{"formula": "L11 CoPt", "sg": "R-3m", "xc": "GGA-PBEsol", "ΔH_f [eV per atom]": 0.0, "measured": "CoPt (P4/mmm): formation enthalpy -26.8 kJ/mol, or -0.139 eV/atom (ordered)"}
{"formula": "tetragonal LaCeB8C4", "sg": "I4/mmm", "xc": "PET-OMat-S (machine-learned potential)", "C44 [GPa]": 76.24}